Computed values

According to DFT-HSE06, orthorhombic In4NP2As (#25) has a bulk modulus of 76 GPa.
According to PET-OMAD-S (machine-learned potential), tetragonal HfZr3Hg2 (#99) has a bulk modulus of 104 GPa.
According to Stillinger-Weber (force field), orthorhombic Hg2Cd3SSe4 (#44) has a bulk modulus of 54 GPa.
At the DFT-PBEsol level, tetragonal CrW3Sb8 (#89) (remark: not the ground state) shows a bulk modulus of 119 GPa.
According to DFT-PBEsol, rhombohedral LiMgP (#166) has a bulk modulus of 51 GPa.
At the PET-OMat-S (machine-learned potential) level, rhombohedral RbKO (#166) (remark: doubtful: it relaxed to a cell whose proportions differ from the given one's by over 8%) shows a bulk modulus of 15 GPa.
At the DFT (LDA) level, tetragonal Rb2AlH5 (#123) shows a bulk modulus of 24 GPa.
At the DFT-PBEsol level, trigonal LaZr3Al8 (#156) shows a bulk modulus of 100 GPa.
According to DFT-PBEsol, orthorhombic Ag2CuSnS4 (#42) has a bulk modulus of 71 GPa.
At the PET-MAD-S 1.6+D3(BJ) (machine-learned potential) level, monoclinic BiRhBr6 (#5) shows a bulk modulus of 15 GPa.
According to DFT-r2SCAN, orthorhombic La2NiPdMn2Ge4 (#21) has a bulk modulus of 100 GPa.
At the DFT-HSE06 level, orthorhombic La2Au3Ga (#25) shows a bulk modulus of 77 GPa.
At the PET-MAD-S 1.6 (machine-learned potential) level, Ca2SbF (Pmmn) shows a bulk modulus of 44 GPa.
According to SevenNet-0+D3(BJ) (machine-learned potential), monoclinic Hf3ZrO8 (#10) has a bulk modulus of 198 GPa.
At the PET-OMat-S (machine-learned potential) level, orthorhombic ScGaAl2N4 (#25) shows a bulk modulus of 167 GPa.
At the vdW-DF2 level, rhombohedral CaSn2N2 (#166) shows a bulk modulus of 32 GPa.
At the HSE06+D3(BJ) level, VCdBr4 (C2/m) shows a bulk modulus of 26 GPa.
According to DFT-HSE06, cubic Au3Rh (#221) has a bulk modulus of 172 GPa.
According to DFT-PBEsol, trigonal Mo4V2C3 (#157) has a bulk modulus of 270 GPa.
At the PET-OMAD-S (machine-learned potential) level, NbMo (Cmm2) shows a bulk modulus of 199 GPa.
According to DFT-PBEsol, Ga6N5P (P31m) has a bulk modulus of 161 GPa.
According to B3LYP, monoclinic NaLa2RbTe4 (#10) has a bulk modulus of 24 GPa.
According to DFT-PBEsol, In2AlSbAs2 (P3m1) has a bulk modulus of 54 GPa.
According to rigid-ion Morse (force field), rhombohedral MgAl2SnO6 (#146) has a bulk modulus of 198 GPa.
At the PET-OMAD-S (machine-learned potential) level, tetragonal GaAl4Sb5 (#119) shows a bulk modulus of 47 GPa.
According to DFT-PBEsol, Ag2CuGeS4 (I-4) has a bulk modulus of 76 GPa.
At the SevenNet-l3i5 (machine-learned potential) level, tetragonal HfAs2 (#129) shows a bulk modulus of 107 GPa.
According to MACE-MPA-0 (machine-learned potential), MgAg2SnSSe3 (Cm) has a bulk modulus of 42 GPa.
At the DFT-PBEsol level, CsNa2SbSe3S (Cm) shows a bulk modulus of 17 GPa.
According to MACE-MPA-0 (machine-learned potential), monoclinic AlIn3PAsSb2 (#8) has a bulk modulus of 48 GPa.
According to DFT-HSE06, HfV2C2 (Immm) has a bulk modulus of 220 GPa.
According to SevenNet-l3i5 (machine-learned potential), trigonal Ta2Ti3C2N3 (#156) has a bulk modulus of 262 GPa.